Calculated properties

According to r2SCANh, triclinic Cu2CdGeSe2Te2 in P1, triclinic (P1 order with 67% unlike pairs) has a calculated bandgap energy of 0.68 eV.
According to MS-PBEl, tetragonal Nb2Co2SiGe in P-4m2, tetragonal has a mean atomic volume of 14.8 A^3/atom.